Calculated properties

We ran r²SCAN+rVV10 on MoBi₂S (C2/m) and found that its number of 4d electrons per molybdenum atom in filled states is 5.3, its occupied Mo 4d band center relative to the Fermi level is -3.25 eV, its number of 6s electrons per bismuth atom in filled states is 1.8, its occupied Bi 6s band center relative to the Fermi level is -11.17 eV, its number of 6p electrons per bismuth atom in filled states is 3.1 and its occupied Bi 6p band center relative to the Fermi level is -2.95 eV.
We ran DFT-r2SCAN on CaNiCuGa (R3m) and found that its number of 3d electrons per nickel atom in filled states is 9.0, its occupied Ni 3d band center relative to the Fermi level is -1.67 eV, its number of 3d electrons per copper atom in filled states is 9.7, its occupied Cu 3d band center relative to the Fermi level is -3.37 eV, its number of 4s electrons per gallium atom in filled states is 1.4 and its occupied Ga 4s band center relative to the Fermi level is -6.92 eV.